DFT results

Formula & Symmetry & Functional & Remark & Result \\
\hline
In2AlPSb2 & I-4m2 & LDA & doubtful: the gap is so narrow that the bands may be inverted & hole eff. mass (directional harmonic avg.) 0.068 m_e \\
ClSSrTl & #160 & r2SCAN & - & hole eff. mass (directional harmonic avg.) 0.882 m_e \\
cesium scandium telluride (CsScTe$_{2}$) & #194 & PBEsol & - & hole eff. mass (directional harmonic avg.) 0.327 m_e; G$_{VRH}$ 18.48 GPa; Hill Young's modulus E$_{H}$ 46.50 GPa; elastic constant C$_{11}$ 51.19 GPa; elastic constant C$_{12}$ 19.93 GPa \\
AsBeCs$_{2}$PRb$_{2}$ & #160 & BEEF-vdW & - & hole eff. mass (directional harmonic avg.) 1.603 m_e; G$_{VRH}$ 5.28 GPa; Hill Young's modulus E$_{H}$ 13.94 GPa; highest Γ-point phonon frequency of the simulation cell 791.8 cm⁻¹; alloy formation enthalpy from the R-3m parent compounds Cs$_{2}$Rb$_{2}$BeP$_{2}$ and Cs$_{2}$Rb$_{2}$BeAs$_{2}$ 0.436 meV per atom; Poisson's ratio (Voigt–Reuss–Hill average) 0.321 \\
ordered MgS$_{0.6}$Se$_{0.4}$ & #8 & r2SCAN & doubtful & hole eff. mass (directional harmonic avg.) 1.003 m_e \\
BiInSb$_{2}$Se$_{6}$ & #8 & v2-sregTM & doubtful & hole eff. mass (directional harmonic avg.) 0.418 m_e \\
AsCaClMg$_{3}$Se$_{2}$ & #71 & r2SCAN & - & hole eff. mass (directional harmonic avg.) 0.597 m_e; highest Γ-point phonon frequency of the simulation cell 291.5 cm⁻¹; alloy formation enthalpy from the I4/mmm parent compounds Ca$_{4}$AsSe$_{2}$Cl and Mg$_{4}$AsSe$_{2}$Cl 24.79 meV per atom \\
H$_{4}$K$_{4}$STe$_{3}$ & #1 & PBEsol & - & hole eff. mass (directional harmonic avg.) 1.238 m_e; G$_{VRH}$ 5.86 GPa; Hill Young's modulus E$_{H}$ 15.55 GPa; highest Γ-point phonon frequency of the simulation cell 3983 cm⁻¹; alloy formation enthalpy from the P1 parent compounds KHTe and KHS 10.79 meV per atom; Poisson's ratio (Voigt–Reuss–Hill average) 0.327 \\
Rb$_{2}$ZnCl$_{4}$ (rubidium zinc chloride) & #139 & PBEsol & - & hole eff. mass (directional harmonic avg.) 0.860 m_e; G$_{VRH}$ 9.66 GPa; Hill Young's modulus E$_{H}$ 25.29 GPa; elastic constant C$_{11}$ 38.71 GPa; elastic constant C$_{12}$ 9.45 GPa \\
AuBSe2 & I-42d & WC & - & hole eff. mass (directional harmonic avg.) 0.566 m_e \\
ordered CdTe$_{0.25}$Se$_{0.75}$ & #215 & SCAN & - & hole eff. mass (directional harmonic avg.) 0.195 m_e \\
yttrium silver sulfide (YAgS$_{2}$) & #10 & PBEsol & - & hole eff. mass (directional harmonic avg.) 0.413 m_e; G$_{VRH}$ 22.99 GPa; Hill Young's modulus E$_{H}$ 61.39 GPa; Poisson's ratio (Voigt–Reuss–Hill average) 0.335; aggregate compressional wave velocity V$_{P}$ 4.367 km/s \\
AgLiO$_{4}$S & #82 & TASK & doubtful & hole eff. mass (directional harmonic avg.) 7.101 m_e \\
lead cadmium tin sulfide (PbCdSnS$_{3}$) & #156 & N12 & - & hole eff. mass (directional harmonic avg.) 0.521 m_e \\
FInO$_{3}$Sr$_{2}$ & #129 & optB86b-vdW & - & hole eff. mass (directional harmonic avg.) 0.850 m_e \\
ordered Pb$_{2}$CdS$_{1.5}$Se$_{1.5}$ & #12 & r2SCAN & - & hole eff. mass (directional harmonic avg.) 0.223 m_e \\
barium cadmium platinum oxide (BaCdPt$_{2}$O$_{6}$) & #38 & PBEsol & doubtful & hole eff. mass (directional harmonic avg.) 2.120 m_e \\
potassium gallium fluoride (KGa$_{2}$F$_{7}$) & #65 & PBEsol & doubtful & hole eff. mass (directional harmonic avg.) 3.613 m_e \\
calcium tin oxide (Ca$_{3}$Sn$_{2}$O$_{7}$) & #65 & r2SCAN & - & hole eff. mass (directional harmonic avg.) 1.099 m_e \\
scandium gallium nitride (ScGa$_{5}$N$_{6}$) & #8 & r2SCAN+D3(BJ)-ATM & - & hole eff. mass (directional harmonic avg.) 0.606 m_e \\
BiPSb$_{2}$Se$_{4}$Te$_{2}$ & #8 & HSE06+D3(BJ) & doubtful & hole eff. mass (directional harmonic avg.) 0.346 m_e \\
RbTlSe & R3m & r2SCAN+D3(BJ)-ATM & - & hole eff. mass (directional harmonic avg.) 0.900 m_e \\
cadmium aluminum telluride (Cd$_{3}$Al$_{2}$Te$_{6}$) & #146 & PBEsol & - & hole eff. mass (directional harmonic avg.) 0.384 m_e; G$_{VRH}$ 13.04 GPa; Hill Young's modulus E$_{H}$ 33.90 GPa; elastic constant C$_{11}$ 40.32 GPa; elastic constant C$_{12}$ 18.43 GPa \\
AgAl$_{2}$LiSe$_{3}$Te & #8 & BEEF-vdW & doubtful & hole eff. mass (directional harmonic avg.) 0.730 m_e \\
SSeSn$_{6}$Te$_{4}$ & #156 & vdW-DF-cx & doubtful: the gap is so narrow that the bands may be inverted & hole eff. mass (directional harmonic avg.) 0.170 m_e \\
lithium iron fluoride (LiFeF$_{6}$) & #149 & r2SCAN & doubtful & hole eff. mass (directional harmonic avg.) 4.510 m_e \\
Cl$_{2}$PtTe & #2 & rev-vdW-DF2 & doubtful & hole eff. mass (directional harmonic avg.) 0.842 m_e; G$_{VRH}$ 13.18 GPa; Hill Young's modulus E$_{H}$ 35.67 GPa; Poisson's ratio (Voigt–Reuss–Hill average) 0.353 \\
Be$_{4}$MgSSe$_{4}$ & #119 & PBEsol & doubtful & hole eff. mass (directional harmonic avg.) 0.523 m_e \\
RbBa2TaO5 & Immm & HSE06 & doubtful & hole eff. mass (directional harmonic avg.) 2.960 m_e \\
K2N3Br & P4/mbm & mBEEF & doubtful & hole eff. mass (directional harmonic avg.) 2.166 m_e \\
CuGa$_{3}$P$_{2}$Te$_{2}$ & #115 & r2SCAN & - & hole eff. mass (directional harmonic avg.) 0.219 m_e \\
ordered Al$_{0.6}$In$_{0.4}$P$_{0.8}$Sb$_{0.2}$ & #1 & rev-vdW-DF2 & - & hole eff. mass (directional harmonic avg.) 0.247 m_e \\